According to r2SCAN meta-GGA, NbRhPdCu (space group I-4m2, tetragonal) has a mean interband ε2 from 800 to 2500 nm of 22.
At the r2SCAN+U level, Mg2MnSnO6 (space group R3, rhombohedral) shows a Curie temperature of 23 K, a mean field temperature of 29 K, a Curie Weiss temperature of 29 K, a magnon bandwidth of 7.4 meV, a spin wave stiffness of 22 meV Å² and an exchange stiffness of 0.25 pJ/m.
At the r2SCAN shifted to the HSE06 gap level, BiNb3O9 (space group P2_1/m, monoclinic) shows a refractive index at long wavelengths of 2.41, an electronic permittivity of 5.82, a refractive index at 589 nm of 2.53, a birefringence at long wavelengths of 0.116, a birefringence at 589 nm of 0.145 and a Abbe number of 16.
At the r2SCAN meta-GGA level, Tl2(HF2)2F (space group P-1, triclinic) shows a nearest neighbours (H–F) of 1.13 Å and a nearest neighbours (Tl–F) of 2.09 Å.
At the r2SCAN meta-GGA level, Y3Ru2Ga4 (space group C2/m, monoclinic) shows a states at the Fermi level per eV per atom of its element (Y 4d) of 0.56, a states at the Fermi level per eV per atom of its element (Ru 4d) of 0.59, a states at the Fermi level per eV per atom of its element (Ga 4s) of 0.035 and a states at the Fermi level per eV per atom of its element (Ga 4p) of 0.36.
At the r2SCAN+rVV10 level, FrRb3At4 (space group Cmmm, orthorhombic) shows a mean Bader charge (Fr) of 0.78 e, a mean Bader charge (Rb) of 0.81 e and a mean Bader charge (At) of -0.81 e.
According to r2SCAN meta-GGA, MgRhAg (space group P3m1, trigonal) (remark: metallic, and in good metals electrons carry most of the heat) has a bulk over shear modulus of 3.02, a longitudinal sound speed of 4.58 km/s, a transverse sound speed of 2.19 km/s, a mean sound speed of 2.47 km/s, a Debye temperature of 293 K and a minimum lattice thermal conductivity of 0.80 W/(m K).
According to r2SCAN+rVV10 shifted to the HSE06 gap, C2H4N8O6 (space group P-1, triclinic) has an onset of direct absorption at 1 per μm of 4.36 eV, a calculated onset above band gap of 0.04 eV, an onset of direct absorption at 10 per μm of 4.56 eV, a direct absorption at 589 nm of 0.00 per μm and an efficiency of an ideal solar cell 0.5 μm thick by direct absorption of 0.0 %.